DFT results

At the PBEsol ΔSCF on r2SCAN+rVV10 geometries level, a surface Ir atom (bonded to H and 9 Ir, and to Si of the adsorbate; 0.1 Å above the adsorbate-free surface's top heavy atom; one of 2 alike) beside reacted SiH2Cl2 (split into Cl2Si (on Ir) and 2 × H (on Ir)) on bare Ir(111) (coverage 0.98 per nm²) (remark: its lab check passed, but had no case like this; other products may be lower) shows a core-level Ir 4f7/2 binding energy (from the Fermi level, calibrated to one measured line) of 60.59 eV and a core-level Ir 4f7/2 binding-energy shift (relative to the substrate's own line) of -0.22 eV.